First-principles data

With r2SCAN+rVV10, we obtain for interstitial H near the interface of amorphous Al2O3 on SnO(001) (0.2 Å into SnO from interface 1, bonded to 1 O in charge state +1 and to 1 Sn in charge state -1) (remark: one site in one model; shallow levels aren't counted) a stable charge state across the SnO band gap of 1 e.